single Pd atom on freestanding 1H-MoSe2 monolayer with two adjacent Se column vacancies (four Se atoms missing), adatom at its binding site / r²SCAN+rVV10 (remark: this method missed its lab check) / distance from the sheet's mid-plane: 1.32 Å
(010)-oriented monoclinic HfO2 between two (001)-oriented TiN electrodes with O added at an areal density of 3.7 nm⁻², interstitial H (2.7 Å into the electrode from the electrode's outer plane; nearest its centre are H at 0.0 Å, N at 1.0 Å and Ti at 1.9 Å) in a stack / PBEsol on r²SCAN geometries (remark: atoms' shifts narrowly missed their lab check; one small model of the interface) / initial-state contribution to the defect-induced Ti 2p binding-energy shift of an atom 2.8 Å from the defect's center: 0.03 eV / initial-state contribution to the defect-induced Ti 2p binding-energy shift of an atom 2.9 Å from the defect's center: 0.02 eV / initial-state contribution to the defect-induced Ti 2p binding-energy shift of an atom 3.0 Å from the defect's center: 0.12 eV / defect-induced N 1s core-level binding energy shift (initial-state approximation, mean of 2 atoms at 3.1 Å from the defect centre): 0.03 eV / mean initial-state N 1s core-level shift (CLS) in binding energy due to the defect for 2 atoms at 3.2 Å from its centre (lower in value of 2 inequivalent sets there): 0.04 eV / defect-induced N 1s XPS binding energy shift in the initial-state approximation for the one atom of the higher-valued of 2 types located 3.2 Å from the center of the defect: 0.09 eV
interstitial H near the interface of h-BN on monolayer MoS2, 0.5 Å into the h-BN from interface 1, bonded to 1 N at charge +1, bonded to 1 S at charge -1 / HSE06+D3(BJ) (remark: one site in one model; includes a wider rearrangement of the stack; not converged with the cell's size; this method missed its lab check; includes rebonding) / mass-weighted displacement ΔQ between charge states +1 and -1: 85.1 amu^½ Å
dissociation of adsorbed AlH3(N(CH3)3) into adsorbed AlH3 and adsorbed N(CH3)3 on Al-terminated RuAl(100) / optB88-vdW//rev-vdW-DF2 (remark: this method puts whole depositions too far uphill) / surface reaction energy ΔE, each adsorbate in its own cell: 0.09 eV